Calculated properties

The reaction Ru(EtCp)2 → C14H17Ru* + H* (by C-H scission; Ru(EtCp)2 = bis(ethylcyclopentadienyl)ruthenium) at a full inhibitor layer of (3-aminopropyl)triethoxysilane (bound by APTES → SiC9H22NO3* + ½ H2; 1.3 per nm²) on clean (0001) surface of ruthenium (supercell area 1.57 nm², p_gas = 10 Pa) was studied in transition-state theory on rev-vdW-DF2//r2SCAN+rVV10 (remark: not checked against measurements; assumes that the H is carried off; the inhibitors move aside, over an unknown barrier; with estimated vibrations), where its log10 of the net turnover frequency in s⁻¹ at 150 °C, neglecting competing reactions equals 1.1, its log10 of the net turnover frequency in s⁻¹ at 250 °C, neglecting competing reactions equals 0.6 and its log10 of the net turnover frequency in s⁻¹ at 350 °C, neglecting competing reactions equals 0.3.
Within optB88-vdW//r2SCAN+rVV10, the reaction SiMe3(NHSiMe3) → SiMe3* + NHSiMe3* (with one of the surface's OH pulled off it and onto the Si, so that the unit has no bond to the surface; SiMe3(NHSiMe3) = hexamethyldisilazane) on amorphous HfO2 with 6.7 OH/nm² (supercell area of 1.19 nm²) (remark: not checked against measurements; a product has no bond to the surface, and might desorb; one patch of a glass that a learned potential made) is found to have a ΔEr for forming the adsorbed products from the non-interacting reactants of -1.00 eV.